HSE06 on r2SCAN geometries run on amorphous indium gallium zinc oxide with an atomic ratio of In:Ga:Zn = 1:4:1, O atom (bonded to 1 In, 1 Ga and 2 Zn; 2.65 Å from the defect) at an O vacancy with one H 2.0 Å away (charge -1; as H on metal; the missing O was bonded to 1 In and 2 Ga; the metals nearest to the vacant site are Ga at 1.5 Å, In at 1.6 Å, Ga at 2.3 Å, Ga at 3.3 Å and Zn at 3.6 Å) (remark: such values missed their lab check; a learned potential made the glass; metals trap two of the electrons, and in HSE06 such forms are almost never as stable as charge +1) finished: quadrupole coupling C_Q of ¹⁷O = 2.38 MHz
LAK on r2SCAN geometries run on amorphous indium gallium zinc oxide with an atomic ratio of In:Ga:Zn = 2:3:1, O atom (bonded to 3 Ga; 2.46 Å from the defect) at an O vacancy holding two H (charge 0; as two H on metals; the missing O was bonded to 1 In and 2 Ga; nearest metals In at 1.9 Å, Ga at 2.0 Å, Ga at 2.5 Å, Ga at 3.2 Å and Ga at 3.6 Å) (remark: such values missed their lab check; a learned potential made the glass; includes a lasting rearrangement of the glass) finished: quadrupole coupling C_Q of ¹⁷O = 4.69 MHz
HSE06 on r2SCAN geometries run on amorphous In-Ga oxide (In:Ga = 1:5), O atom (bonded to 3 Ga; 2.89 Å from the defect) at an O vacancy holding two H (charge +2; as one H on metal and a hydroxyl; the missing O was bonded to 1 In and 2 Ga; nearest metals Ga at 1.8 Å, Ga at 1.9 Å, In at 2.3 Å, Ga at 3.1 Å and Ga at 3.3 Å) (remark: such values missed their lab check; a learned potential made the glass) finished: quadrupole coupling C_Q of ¹⁷O = 5.81 MHz
r2SCAN run on amorphous indium gallium zinc oxide with an atomic ratio of In:Ga:Zn = 4:1:1, O atom (bonded to 3 In and 1 Ga; 2.69 Å from the defect) at an O vacancy holding two H (charge 0; as two H on metals; the missing O was bonded to 3 In; nearest metals In at 2.1 Å, In at 2.2 Å, In at 2.2 Å, In at 3.0 Å and In at 3.4 Å) (remark: such values missed their lab check; a learned potential made the glass) finished: quadrupole coupling C_Q of ¹⁷O = -2.67 MHz, field-gradient asymmetry η = 0.68
r2SCAN run on a-In-Zn-O (cation ratio In:Zn = 2:1), O atom (bonded to 4 In; 3.06 Å from the defect) at an O vacancy holding two H (charge +2; as one H on metal and a hydroxyl; the missing O was bonded to 3 In and 1 Zn; nearest metals In at 2.1 Å, In at 2.1 Å, In at 2.6 Å, Zn at 2.9 Å and In at 3.2 Å) (remark: such values missed their lab check; a learned potential made the glass; the sign means little, as η is near 1) finished: quadrupole coupling C_Q of ¹⁷O = 2.03 MHz, field-gradient asymmetry η = 0.94
r2SCAN run on amorphous-phase Ga2O3, O atom (bonded to 3 Ga; 3.03 Å from the defect) at an O vacancy holding one H (charge +1; as H on metal; the missing O was bonded to 3 Ga; nearest metals Ga at 1.9 Å, Ga at 2.0 Å, Ga at 2.4 Å, Ga at 2.8 Å and Ga at 3.6 Å) (remark: such values missed their lab check; a learned potential made the glass) finished: quadrupole coupling C_Q of ¹⁷O = 7.36 MHz, field-gradient asymmetry η = 0.50
HSE06 on r2SCAN geometries run on amorphous-phase In2O3, O atom (bonded to 4 In; 2.97 Å from the defect) at interstitial H (charge -1; as a hydroxyl; nearest metals In at 2.3 Å, In at 2.7 Å, In at 2.7 Å, In at 2.8 Å and In at 3.1 Å) (remark: such values missed their lab check; a learned potential made the glass; it may ionize in a larger cell; metals trap two of the electrons, and in HSE06 such forms are almost never as stable as charge +1; includes a lasting rearrangement of the glass) finished: quadrupole coupling C_Q of ¹⁷O = -1.44 MHz
HSE06 on r2SCAN geometries run on amorphous indium gallium zinc oxide with an atomic ratio of In:Ga:Zn = 3:1:1, O atom (bonded to 2 In and 2 Ga; 3.14 Å from the defect) at an O vacancy (charge +2; the missing O was bonded to 1 In, 1 Ga and 1 Zn; nearest metals In at 2.1 Å, Ga at 2.1 Å, Zn at 2.4 Å, In at 3.2 Å and Ga at 3.3 Å) (remark: such values missed their lab check; a learned potential made the glass) finished: quadrupole coupling C_Q of ¹⁷O = -2.09 MHz
LAK on r2SCAN geometries run on a-Ga-Zn-O (cation ratio Ga:Zn = 5:1), O atom (bonded to 3 Ga; 3.56 Å from the defect) at an O vacancy holding one H (charge +1; as H on metal; the missing O was bonded to 3 Ga; nearest metals Ga at 1.9 Å, Ga at 2.0 Å, Ga at 2.3 Å, Ga at 3.4 Å and Ga at 3.4 Å) (remark: such values missed their lab check; a learned potential made the glass) finished: quadrupole coupling C_Q of ¹⁷O = 2.91 MHz
HSE06 on r2SCAN geometries run on amorphous In-Ga-Zn oxide (In:Ga:Zn = 2:1:1), O atom (neighbours Ga at 1.79 Å (which has 4 O), Ga at 1.89 Å (5 O), In at 2.13 Å (6 O); 3.44 Å from the defect) at an O vacancy holding two H (charge 0; as two H on metals; the missing O was bonded to 1 In, 2 Ga and 1 Zn; nearest metals Ga at 1.7 Å, Zn at 1.8 Å, In at 2.2 Å, Ga at 3.1 Å and In at 3.7 Å) (remark: such values missed their lab check; a learned potential made the glass) finished: quadrupole coupling C_Q of ¹⁷O = 4.70 MHz, field-gradient asymmetry η = 0.38
HSE06 on r2SCAN geometries run on a-In-Ga-O (cation ratio In:Ga = 1:2), O atom (bonded to 1 In and 2 Ga; 3.41 Å from the defect) at an O vacancy holding one H (charge +1; as H on metal; the missing O was bonded to 2 In and 1 Ga; nearest metals Ga at 1.9 Å, In at 2.7 Å, Ga at 3.0 Å, Ga at 3.2 Å and In at 3.2 Å) (remark: such values missed their lab check; a learned potential made the glass) finished: quadrupole coupling C_Q of ¹⁷O = 5.90 MHz
HSE06 on r2SCAN geometries run on amorphous InGaZnO4, O atom (bonded to 1 In, 2 Ga and 1 Zn; 3.13 Å from the defect) at an O vacancy holding one H (charge -1; as H on metal; the missing O was bonded to 2 Ga and 1 Zn; nearest metals Ga at 1.5 Å, Ga at 1.5 Å, Zn at 2.0 Å, Zn at 3.8 Å and In at 3.8 Å) (remark: such values missed their lab check; a learned potential made the glass; metals trap two of the electrons, and in HSE06 such forms are almost never as stable as charge +1) finished: quadrupole coupling C_Q of ¹⁷O = 2.22 MHz
r2SCAN with semicore states run on a-In-Ga-O (cation ratio In:Ga = 2:1), O atom (bonded to 4 In at 2.13 to 2.27 Å), defect-free quenched configuration #3 (remark: such values missed their lab check; a learned potential made the glass; the sign means little, as η is near 1) finished: quadrupole coupling C_Q of ¹⁷O = 2.80 MHz
LAK on r2SCAN geometries run on a-In-Zn-O (cation ratio In:Zn = 5:1), O atom (bonded to 3 In; 2.85 Å from the defect) at an O vacancy holding one H (charge +1; as H on metal; the missing O was bonded to 4 In; nearest metals In at 2.0 Å, In at 2.3 Å, In at 2.5 Å, In at 2.9 Å and Zn at 3.4 Å) (remark: such values missed their lab check; a learned potential made the glass) finished: quadrupole coupling C_Q of ¹⁷O = 3.23 MHz
r2SCAN run on amorphous In-Zn oxide (In:Zn = 1:2), O atom (neighbours Zn at 1.93 Å (which has 4 O), Zn at 1.97 Å (4 O), Zn at 1.97 Å (4 O), In at 2.20 Å (5 O); 2.74 Å from the defect) at an O vacancy (charge 0; the missing O was bonded to 2 In and 2 Zn; nearest metals Zn at 1.7 Å, In at 2.1 Å, In at 2.1 Å, Zn at 2.7 Å and Zn at 3.3 Å) (remark: such values missed their lab check; a learned potential made the glass; it may ionize in a larger cell; the sign means little, as η is near 1) finished: quadrupole coupling C_Q of ¹⁷O = -2.11 MHz, field-gradient asymmetry η = 0.91
r2SCAN with semicore states run on amorphous In-Ga-Zn oxide (In:Ga:Zn = 3:2:1), O atom (bonded to 1 In and 2 Ga at 1.82 to 2.11 Å), defect-free, quenched sample 4 (remark: such values missed their lab check; a learned potential made the glass) finished: quadrupole coupling C_Q of ¹⁷O = 3.65 MHz
LAK on r2SCAN geometries run on amorphous Ga-Zn oxide (Ga:Zn = 2:1), O atom (bonded to 2 Ga and 1 Zn at 1.80 to 1.98 Å), defect-free, quenched sample 6 (remark: such values missed their lab check; a learned potential made the glass) finished: quadrupole coupling C_Q of ¹⁷O = 4.93 MHz
HSE06 on r2SCAN geometries run on a-In-Ga-O (cation ratio In:Ga = 1:1), O atom (bonded to 3 In and 1 Ga; to 2 In and 1 Ga without the defect; 3.58 Å from the defect) at an O vacancy with one H 3.4 Å away (charge -1; as H on metal; the missing O was bonded to 3 In and 1 Ga; the metals nearest to the vacant site are In at 1.5 Å, In at 2.0 Å, Ga at 2.2 Å, In at 3.3 Å and Ga at 3.6 Å) (remark: such values missed their lab check; a learned potential made the glass; metals trap two of the electrons, and in HSE06 such forms are almost never as stable as charge +1) finished: quadrupole coupling C_Q of ¹⁷O = 2.66 MHz
LAK on r2SCAN geometries run on amorphous In-Zn oxide (In:Zn = 1:5), O atom (bonded to 1 In and 3 Zn at 1.99 to 2.19 Å), defect-free, quenched sample 3 (remark: such values missed their lab check; a learned potential made the glass) finished: quadrupole coupling C_Q of ¹⁷O = -2.76 MHz
LAK on r2SCAN geometries run on amorphous indium gallium zinc oxide with an atomic ratio of In:Ga:Zn = 3:1:2, O atom (bonded to 1 In, 1 Ga and 2 Zn; 3.32 Å from the defect) at an O vacancy holding one H (charge +1; as H on metal; the missing O was bonded to 1 In and 2 Zn; nearest metals Zn at 1.9 Å, Zn at 2.0 Å, In at 2.1 Å, In at 3.3 Å and Ga at 3.4 Å) (remark: such values missed their lab check; a learned potential made the glass) finished: quadrupole coupling C_Q of ¹⁷O = 1.60 MHz
HSE06 on r2SCAN geometries run on a-Ga-Zn-O (cation ratio Ga:Zn = 1:1), O atom (bonded to 2 Ga and 1 Zn; 2.94 Å from the defect) at interstitial H (charge +1; as a hydroxyl; nearest metals Zn at 2.3 Å, Ga at 2.6 Å, Ga at 2.6 Å, Zn at 2.6 Å and Zn at 2.7 Å) (remark: such values missed their lab check; a learned potential made the glass) finished: quadrupole coupling C_Q of ¹⁷O = 5.81 MHz
LAK on r2SCAN geometries run on amorphous In-Ga-Zn oxide (In:Ga:Zn = 1:3:6), O atom (bonded to 1 Ga and 3 Zn; 3.19 Å from the defect) at an O vacancy (charge +2; the missing O was bonded to 1 Ga and 2 Zn; nearest metals Zn at 1.8 Å, Ga at 2.4 Å, Zn at 2.5 Å, Zn at 2.7 Å and Ga at 2.8 Å) (remark: such values missed their lab check; a learned potential made the glass; includes a lasting rearrangement of the glass) finished: quadrupole coupling C_Q of ¹⁷O = -2.46 MHz
LAK on r2SCAN geometries run on a-Ga-Zn-O (cation ratio Ga:Zn = 1:2), O atom (bonded to 4 Zn; 3.74 Å from the defect) at an O vacancy (charge +2; the missing O was bonded to 1 Ga and 3 Zn; nearest metals Ga at 2.1 Å, Zn at 2.3 Å, Zn at 2.4 Å, Zn at 2.5 Å and Zn at 3.2 Å) (remark: such values missed their lab check; a learned potential made the glass) finished: quadrupole coupling C_Q of ¹⁷O = 2.50 MHz
LAK on r2SCAN geometries run on amorphous In-Ga-Zn oxide (In:Ga:Zn = 2:1:2), O atom (bonded to 3 In and 1 Zn; 3.34 Å from the defect) at interstitial H (charge +1; as a hydroxyl; nearest metals Zn at 2.5 Å, In at 2.7 Å, Zn at 2.7 Å, In at 2.8 Å and In at 3.5 Å) (remark: such values missed their lab check; a learned potential made the glass; includes a lasting rearrangement of the glass) finished: quadrupole coupling C_Q of ¹⁷O = -2.03 MHz
r2SCAN with semicore states run on amorphous indium gallium zinc oxide with an atomic ratio of In:Ga:Zn = 5:1:6, O atom (bonded to 3 In at 2.03 to 2.24 Å), defect-free quenched configuration #6 (remark: such values missed their lab check; a learned potential made the glass) finished: quadrupole coupling C_Q of ¹⁷O = 4.59 MHz
r2SCAN run on amorphous indium gallium zinc oxide with an atomic ratio of In:Ga:Zn = 1:1:2, O atom (bonded to 2 Ga and 1 Zn; 2.79 Å from the defect) at an O vacancy (charge +2; the missing O was bonded to 2 In and 1 Ga; nearest metals In at 2.3 Å, In at 2.3 Å, Ga at 3.2 Å, Ga at 3.3 Å and Ga at 3.3 Å) (remark: such values missed their lab check; a learned potential made the glass; includes a lasting rearrangement of the glass) finished: quadrupole coupling C_Q of ¹⁷O = 5.44 MHz, field-gradient asymmetry η = 0.84
r2SCAN with semicore states run on amorphous indium gallium zinc oxide with an atomic ratio of In:Ga:Zn = 2:1:3, O atom (bonded to 4 Zn at 1.93 to 2.06 Å), defect-free quenched configuration #5 (remark: such values missed their lab check; a learned potential made the glass) finished: quadrupole coupling C_Q of ¹⁷O = 1.62 MHz
LAK on r2SCAN geometries run on amorphous In-Ga oxide (In:Ga = 3:1), O atom (bonded to 3 In and 1 Ga at 2.05 to 2.24 Å), defect-free, quenched sample 5 (remark: such values missed their lab check; a learned potential made the glass) finished: quadrupole coupling C_Q of ¹⁷O = 1.45 MHz